r2SCAN meta-GGA run on rhombohedral lanthanum aluminate, point defect Fe(Al), lowest-energy configuration for each charge state (remark: rough, as the host's stress is far from linear; the spin is unsure; not checked against measurements) finished: rate of change with pressure of ET − EV for the (+1/0) level = 41 meV/GPa, pressure coefficient of EC − ε(+1/0) = -47 meV/GPa